Computed values

Q: What does DFT-HSE06 give for In₅AlN₃P₃ in P3m1, No. 156?
A: The D(E) averaged from about 0.4 eV below to about 0.4 eV above EF is 0.035 states/eV per atom.